{"formula": "Cd3HgSe4", "sg": "Pmn21", "xc": "hybrid DFT (HSE06)", "theoretical band gap [eV]": 1.14}
{"formula": "CaMg3O4", "sg": "Cmmm", "xc": "DD-RSH-CAM", "theoretical band gap [eV]": 7.56}
{"formula": "epsilon-NTi2", "sg": "P42/mnm", "xc": "DFT (PBEsol)", "theoretical band gap [eV]": 0.00}
{"formula": "PtSY2", "sg": "Cmcm", "xc": "hybrid DFT (HSE06)", "theoretical band gap [eV]": 0.00}
{"formula": "Ba2BiInSe5", "sg": "Cmc21", "expt.": "optical gap = 1.4 eV (powder, 298 K, diffuse reflectance)", "xc": "hybrid DFT (HSE06)", "theoretical band gap [eV]": 1.82}
{"formula": "Be2P4PbSn", "sg": "I-4", "xc": "r²SCANh", "theoretical band gap [eV]": 0.89}
{"formula": "AgAsS", "sg": "Pnma", "xc": "DD-r²SCANH with spin-orbit coupling", "theoretical band gap [eV]": 0.50}
{"formula": "Li4P4Sr3", "sg": "Immm", "xc": "hybrid DFT (HSE06)", "theoretical band gap [eV]": 0.80}
{"formula": "Bi7Ge6O24Y", "sg": "R3", "xc": "r²SCANh", "theoretical band gap [eV]": 4.98}
{"formula": "Er2O7Ti2", "sg": "Fd-3m", "xc": "DD-r²SCANH", "remark": "4f levels left out", "theoretical band gap [eV]": 4.95}
{"formula": "RuSeS", "sg": "P213", "xc": "DD-r²SCANH with spin-orbit coupling", "theoretical band gap [eV]": 1.01}
{"formula": "AlCo14", "sg": "P42/mnm", "xc": "DFT (r2SCAN)", "theoretical band gap [eV]": 0.00}